DFT results

YCmZr2O7 in Imma | r2SCAN meta-GGA | atomic volume: 13.5 Å^3/atom
BaAu11Sn in C2/m | r2SCAN meta-GGA | atomic volume: 20.3 Å^3/atom
Mg3Ag2Zn9 in Immm | r2SCAN meta-GGA | atomic volume: 16.8 Å^3/atom
Sr2Mn2CuAs2O2 in I-4m2 | r2SCAN meta-GGA | atomic volume: 17.0 Å^3/atom
Rb4RuO4 in C2/m | r2SCAN meta-GGA | atomic volume: 21.2 Å^3/atom
Mg5Rh4Bi in P4/mmm | r2SCAN meta-GGA | atomic volume: 16.9 Å^3/atom
WMnPt14 in P4/mmm | r2SCAN meta-GGA | atomic volume: 15.2 Å^3/atom
TaFeCoIn in F-43m | r2SCAN meta-GGA | atomic volume: 14.6 Å^3/atom
Zr4PtGa in I422 | r2SCAN meta-GGA | atomic volume: 20.3 Å^3/atom
Y4ScS5 in I4/mmm | r2SCAN meta-GGA | atomic volume: 20.5 Å^3/atom
Bi4Te3S3 in R3m | r2SCAN+rVV10 | atomic volume: 30.3 Å^3/atom
Ga2SeS2 in Cc | r2SCAN meta-GGA | atomic volume: 23.0 Å^3/atom
Hf2PdSi2 in Immm | r2SCAN meta-GGA | atomic volume: 16.5 Å^3/atom
Sc6MnSn2 in P-62m | r2SCAN meta-GGA | atomic volume: 23.0 Å^3/atom
LaRu2IrB2 in Cmmm | r2SCAN meta-GGA | atomic volume: 13.6 Å^3/atom
C16H15N3O4 in P-1 | r2SCAN+rVV10 | atomic volume: 8.9 Å^3/atom
YCu2Al2 in I4/mmm | r2SCAN meta-GGA | atomic volume: 17.1 Å^3/atom
La2Ni4PtGe3 in P-4m2 | r2SCAN meta-GGA | atomic volume: 17.2 Å^3/atom
C19H16F4O in P-1 | r2SCAN+rVV10 | atomic volume: 9.5 Å^3/atom
Sn4Se3S in P2/c | r2SCAN+rVV10 | atomic volume: 26.3 Å^3/atom
C12H10Cl3N2Sb in P-1 | r2SCAN+rVV10 | atomic volume: 11.9 Å^3/atom
BaCa2LaRh in P4/mmm | r2SCAN meta-GGA | atomic volume: 38.0 Å^3/atom
La2ZnIn2 in C2/m | r2SCAN meta-GGA | atomic volume: 28.3 Å^3/atom
C8H12Cl2O4 in P2_1/c | r2SCAN+rVV10 | atomic volume: 9.8 Å^3/atom